Computed values

crystal  space group  method  volume [Å³/atom]
tetragonal Fe3LiO2F6  P-421m  r2SCAN+U  10.9